{"compound": "CoSi2", "space_group": "Fm-3m", "system": "substrate-free layer, 1.88 nm thick, parallel to the (110) plane, 10 ML thick", "method": "DFT (r2SCAN)", "relaxed interlayer spacing (layers 1 and 2 from the top) [Å]": 1.830, "relaxed interlayer spacing (layers 2 and 3 from the top) [Å]": 1.888, "relaxed interlayer spacing (layers 3 and 4 from the top) [Å]": 1.872}